MnRhTe (F-43m); HSE06; elastic tensor component C44 34.91 GPa; maximum local spin moment 4.375 μ_B; VRH Poisson's ratio 0.376; longitudinal sound speed in the polycrystalline material 4.366 km s⁻¹; shear sound speed (polycrystalline) 1.945 km s⁻¹; θ_D^el 243.3 K
Pd5MgAs (P4/mmm); MACE-MPA-0 (machine-learned potential); elastic tensor component C44 57.72 GPa; VRH Poisson's ratio 0.317; longitudinal sound speed in the polycrystalline material 4.562 km s⁻¹; shear sound speed (polycrystalline) 2.359 km s⁻¹; θ_D^el 311.1 K